Computed values

When C [R-3m] (biaxially strained by +1.2% in the (0001) plane) is calculated with vdW-DF2, the energy relative to the unstrained cell is 8.726 meV/atom and the mean in-plane stress, positive in tension is 12.40 GPa.
When MnP-type CoAs (+3% (001) biaxial strain, out-of-plane dimension fixed) is calculated with SevenNet-l3i5 (machine-learned potential), the energy relative to the unstrained cell is 24.72 meV/atom and the mean in-plane stress, positive in tension is 9.218 GPa.
When Fe7Co [Immm] (biaxially strained by +1% in the (001) plane) is calculated with MEAM (force field), the energy relative to the unstrained cell is 2.570 meV/atom and the mean in-plane stress, positive in tension is 3.451 GPa.
When GaAl2N3 [Cmc21] (biaxially strained by -1.6% in the (001) plane) is calculated with MACE-MPA-0 (machine-learned potential), the energy relative to the unstrained cell is 7.792 meV/atom and the mean in-plane stress, positive in tension is -7.323 GPa.
When PdAuSn8 [C222] (biaxially strained by -2.25% in the (001) plane) is calculated with PBEsol (remark: doubtful), the energy relative to the unstrained cell is 11.35 meV/atom.
When Ti2NbN3 [P-3m1] (-1.5% (0001) biaxial strain, out-of-plane dimension fixed) is calculated with PET-OMat-S (machine-learned potential), the energy relative to the unstrained cell is 8.783 meV/atom and the mean in-plane stress, positive in tension is -9.726 GPa.
We ran Stillinger-Weber (force field) on Zn3S2Se [C222] (under uniaxial strain of -1.2% in the [010] direction) (remark: doubtful: it relaxed to a cell whose proportions differ from the given one's by over 8%) and found that its energy relative to the unstrained cell is 0.373 meV/atom and its uniaxial stress, positive in tension is -0.551 GPa.
We ran PET-MAD-S 1.6 (machine-learned potential) on LiNiO6Cl [P312] (+2% (11-20) biaxial strain, out-of-plane dimension fixed) and found that its energy relative to the unstrained cell is 5.047 meV/atom and its mean in-plane stress, positive in tension is 4.037 GPa.
When CuZn2GaS4 [I-42m] (-1.5% uniaxial strain along [001]) is calculated with PET-OMat-S (machine-learned potential), the energy relative to the unstrained cell is 0.809 meV/atom and the uniaxial stress, positive in tension is -0.880 GPa.
We ran PBE on InGaZnO4 [R3m] (biaxially strained by +1.6% in the (0001) plane) and found that its energy relative to the unstrained cell is 4.568 meV/atom and its mean in-plane stress, positive in tension is 3.647 GPa.
We ran PET-OMat-S (machine-learned potential) on Co3Ni2Si10 [C2/m] (under uniaxial strain of -3% in the [100] direction) and found that its energy relative to the unstrained cell is 6.637 meV/atom and its uniaxial stress, positive in tension is -5.635 GPa.
When CoNi2Si6 [Immm] (biaxially strained by -0.8% in the (001) plane) is calculated with MACE-MPA-0 (machine-learned potential), the energy relative to the unstrained cell is 1.572 meV/atom and the mean in-plane stress, positive in tension is -2.412 GPa.
When InGaSb2 [P3m1] (under uniaxial strain of +3% in the [1-100] direction) is calculated with PBE, the energy relative to the unstrained cell is 5.291 meV/atom and the uniaxial stress, positive in tension is 1.613 GPa.
When TiGaSb [Fdd2] (biaxially strained by +1.6% in the (010) plane) is calculated with MACE-MPA-0 (machine-learned potential), the energy relative to the unstrained cell is 4.202 meV/atom and the mean in-plane stress, positive in tension is 2.228 GPa.
When ZrTi3O8 [P-4m2] (+2.4% biaxial strain in the (001) plane) is calculated with PBE, the energy relative to the unstrained cell is 11.00 meV/atom and the mean in-plane stress, positive in tension is 6.079 GPa.
We ran PBE on Na4SiO4 [P-1] (-2% uniaxial strain along [010]) and found that its energy relative to the unstrained cell is 1.499 meV/atom and its uniaxial stress, positive in tension is -1.769 GPa.
We ran LDA on an atomically thin sheet of HfSe2 (under an in-plane biaxial strain of +0.8%) and found that its energy relative to the unstrained cell is 1.229 meV/atom and its mean in-plane stress, positive in tension is 0.700 N/m.
When L12 NiAu3 [Pm-3m] (+3% uniaxial strain along [110], other dimensions held) is calculated with PBEsol, the energy relative to the unstrained cell is 8.774 meV/atom and the uniaxial stress, positive in tension is 5.795 GPa.
When 51R-SiC (biaxially strained by +1% in the (0001) plane) is calculated with r2SCAN, the energy relative to the unstrained cell is 3.869 meV/atom and the mean in-plane stress, positive in tension is 5.996 GPa.
When Cu4InAu3Sn4 [P4mm] (biaxially strained by +1.6% in the (001) plane) is calculated with PBE (remark: doubtful), the energy relative to the unstrained cell is 3.221 meV/atom.
We ran GFN1-xTB (tight binding) on Ga2AlInAs3Sb [Pmm2] (biaxially strained by -3% in the (010) plane) and found that its energy relative to the unstrained cell is 14.95 meV/atom and its mean in-plane stress, positive in tension is -3.125 GPa.
We ran PBE on Ca6N2SbAs [Fm-3m] (biaxially strained by -2.4% in the (110) plane) and found that its energy relative to the unstrained cell is 12.32 meV/atom and its mean in-plane stress, positive in tension is -3.732 GPa.
When FeB-type HfSi (under uniaxial strain of +2% in the [100] direction) is calculated with MACE-MPA-0 (machine-learned potential), the energy relative to the unstrained cell is 4.048 meV/atom and the uniaxial stress, positive in tension is 3.761 GPa.
When Cs4As3Cl3 [Cm] (+2% (001) biaxial strain, out-of-plane dimension fixed) is calculated with PBEsol, the energy relative to the unstrained cell is 1.211 meV/atom and the mean in-plane stress, positive in tension is 0.283 GPa.